First-principles data

When a surface Ta atom (bonded to H and 10 Ta, and to Si of the adsorbate; level with the adsorbate-free surface's top heavy atom) beside reacted SiHCl3 (split into ClSi (on Ta), H (on Ta) and 2 × Cl (on Ta)) on bare Ta(110) surface (areal coverage of 0.81 per square nanometer) is calculated with PBEsol ΔSCF on r2SCAN+rVV10 geometries (remark: its lab check passed, but had no case like this; other products may be lower), the E_B(Ta 4f7/2) (E_F = 0, calibrated to one experimental line) is 21.78 eV and the tantalum 4f7/2 core-electron binding energy shift (ΔCEBE) from the same level in the substrate is 0.21 eV.
We ran r2SCAN ΔSCF on r2SCAN+rVV10 geometries on a surface Ta atom (bonded to 3 N and H, and to C of the adsorbate; level with the adsorbate-free surface's top heavy atom; one of 2 alike) beside reacted SiMe3Cl (split into C2H6Si (on Ta), CH3 (on Ta) and Cl (on Ta)) on bare θ-TaN(0001), ending in Ta (areal coverage of 1.12 per square nanometer) (remark: its lab check passed, but had no case like this; the surface is metastable, as it has a lower form; its calibration, in a metal, may not carry over; other products may be lower) and found that its E_B(Ta 4f7/2) (E_F = 0, calibrated to one experimental line) is 22.70 eV.
When a Ta atom (bonded to 5 F, and to O of the surface) of intact adsorbed TaF5 on Si(100)-(2×1) with one OH and one H coadsorbed on each dimer in a non-alternating arrangement along the row (areal coverage of 0.85 per square nanometer) is calculated with r2SCAN ΔSCF on r2SCAN+rVV10 geometries (remark: its lab check passed, but had no case like this; the surface is metastable, as it has a lower form; its calibration, in a metal, may not carry over; less sure, as electrons probably drifted into a level that the hole pulls down; less sure for a transition metal in a compound), the Ta 4f7/2 BE (vs. E_vac of the adsorbate-free surface, one-point calibration to experiment) is 32.22 eV.
When a Ta atom (in Cl4Ta; bonded to 4 Cl, and to 2 O of the surface) of reacted TaCl5 (split into Cl4Ta (on In and O) and Cl (on In)) on clean (111) facet of bixbyite-structured In2O3 (areal coverage of 0.56 per square nanometer) is calculated with HSE06 ΔSCF on r2SCAN+rVV10 geometries (remark: its lab check passed, but had no case like this; its calibration, in a metal, may not carry over; other products may be lower; less sure for a transition metal in a compound), the Ta 4f7/2 BE (vs. E_vac of the adsorbate-free surface, one-point calibration to experiment) is 31.45 eV.
We ran RPBE ΔSCF on r2SCAN+rVV10 geometries on a Ta atom (in Cl4Ta; bonded to 4 Cl, and to 3 Rh of the surface) of the adsorbed product of the step TaCl5 → TaCl4* + Cl* on bare Rh(111) surface (areal coverage of 1.01 per square nanometer) (remark: its lab check passed, but had no case like this; its calibration, in a metal, may not carry over; the product may have lower forms; less sure for a transition metal in a compound) and found that its E_B(Ta 4f7/2) (E_F = 0, calibrated to one experimental line) is 24.14 eV.
When a Ta atom (bonded to 5 O, and to O of the surface) of intact adsorbed Ta(OMe)5 on α-cristobalite SiO2(101) with 4.9 single silanols per nm² (coverage 0.61 per nm²) is calculated with HSE06 ΔSCF on r2SCAN+rVV10 geometries (remark: its lab check passed, but had no case like this; its calibration, in a metal, may not carry over; less sure for a transition metal in a compound), the Ta 4f7/2 BE (vs. E_vac of the adsorbate-free surface, one-point calibration to experiment) is 31.45 eV.
We ran HSE06 ΔSCF on r2SCAN+rVV10 geometries on a Ta atom (in C10H29N5Ta; bonded to 5 N, and to N of the surface) of reacted Ta(NMe2)5 (split into C8H23N4Ta (on N and Si), H (on N) and C2H6N (on Si)) on bare β-Si3N4(0001) (coverage 0.67 per nm²) (remark: its lab check passed, but had no case like this; the surface is metastable, as it has a lower form; its calibration, in a metal, may not carry over; other products may be lower; less sure for a transition metal in a compound) and found that its Ta 4f7/2 BE (vs. E_vac of the adsorbate-free surface, one-point calibration to experiment) is 31.39 eV.